* C11b MoSi₂ bicrystal with Sn-for-Mo substitution at its (112)[1-10] symmetric tilt boundary, 1.22 solute atoms/nm²: DFT (PBEsol) (remark: not checked against measurements) segregation energy at the most favorable site relative to the corresponding bulk MoSi₂ site, negative if segregating -2.73 eV